With DD-PBE0 on HSE06 geometries, we obtain for the O–S complex (O_C–S_C) in C (space group Fd3̄m, No. 227) (charge +1, spin 1/2, about Cs symmetry, nucleus: C with 4 C at 1.53 to 1.55 Å, 2.34 Å from the atom with the most spin) an isotropic ¹³C hyperfine coupling a of 20.2 MHz, an axial ¹³C hyperfine coupling b (A∥ = a + 2b) of 2.53 MHz and a net spin on the atom (in its Voronoi cell) of 0.021 electrons.
Calculations on vanadium at the Si position in 3C-SiC (3C polytype, charge 0, spin 1/2, about D2d symmetry, nucleus: C with 4 Si at 1.88 to 1.89 Å, 4.75 Å from the atom with the most spin, mean of 4 alike) with DD-PBE0 on HSE06 geometries yield an isotropic ¹³C hyperfine coupling a of -0.78 MHz, an axial ¹³C hyperfine coupling b (A∥ = a + 2b) of -0.07 MHz and a net spin on the atom (in its Voronoi cell) of -0.002 electrons.